Calculations on Ti2RuFeO6 (space group Cm, No. 8) with BLYP yield a magnetic moment of 0.41 μB per atom.